Formula, Symmetry, Case, Theory, Remark, Result
transition state in the aqueous cleavage of the Si-O bond of Si(CH3)3-OSiH3 (a cluster model of a low-k organosilicate) by water (helped by H2PO4⁻), -, "3 further explicit waters, etchant at 1 mol/L, direct path with no adduct; at this point: Si-O forms, Si-O breaks and 4 H transfers", B3LYP-D4/C-PCM, -, Si–O distance to the leaving group 2.236 Å; magnitude of the imaginary vibrational frequency 99 cm^-1; interatomic distance r(Si-O) for the developing bond 1.898 Å; angle between the forming bond and the leaving-group bond 179 degrees
aluminum arsenide, -, "W interstitial defect, atoms exchanged with reservoirs of the pure elements", rev-vdW-DF2 with HSE06 band edges, a lower state may be missing; not checked against measurements, formation energy with the Fermi level at midgap 4.30 eV; stable charge state q at midgap EF 1 e
the reaction cyclo[C(CH2CH3)CH2CH2CHCH]* → EtCpH* + H* on Ru(10-11), -, EtCpH: 1-ethylcyclopentadiene, RPBE//rev-vdW-DF2, -, "forward barrier Ea,fwd, referenced to the adsorbed reactant 0.15 eV"
gas-phase dissociation Ta(O)Me⁺ → TaO⁺ + CH3, -, -, ωB97M-V//ωB97X-D3(BJ), not checked against measurements, dissociation energy at 0 K 3.31 eV
amorphous indium gallium zinc oxide with an atomic ratio of In:Ga:Zn = 2:2:1, -, "O atom (bonded to 2 In, 1 Ga and 1 Zn at 1.85 to 2.28 Å), pristine structure from quench run 3", r2SCAN with semicore states, such values missed their lab check; a learned potential made the glass, oxygen-17 quadrupolar coupling C_Q 2.85 MHz
Ir(111) clean surface, -, "reaction MoO2Cl2 → MoOCl2* + O* (dissociative adsorption), 1.02 nm² surface cell", transition-state theory on rev-vdW-DF2//r2SCAN+rVV10, r2SCAN+rVV10 missed its lab check on barriers; a lower path may exist, log10 k_ads→TS (k in s⁻¹) at 100 °C 10.4; log10 k_ads→TS (k in s⁻¹) at 200 °C 10.9; log10 k_ads→TS (k in s⁻¹) at 300 °C 11.3; log10 k_ads→TS (k in s⁻¹) at 400 °C 11.5
gas-phase dissociative ionization e⁻ + AlMe3(NHMe2) → AlMe2(NHMe2)⁺ + CH3 + 2 e⁻, -, -, PBE0-D3(BJ)//ωB97X-D3(BJ), not checked against measurements, reaction threshold energy from thermochemistry at 0 K 8.28 eV
BN, F-43m, "C on N's site, in its lowest form at each charge", DFT-HSE06, not checked against measurements, "charge-state +1 relaxation volume, Fermi level pinned to the valence band edge 3.3 Å^3; relaxation volume at charge +1, Fermi level at the bottom of the conduction band 3.8 Å^3; dE_f/dε_∥ ((001) biaxial strain, tension positive, charge state +1, EF = E_VBM) -130 meV/%; formation energy change per unit tensile strain under [110] uniaxial stress, q = +1, EF at the valence band maximum -65 meV/%"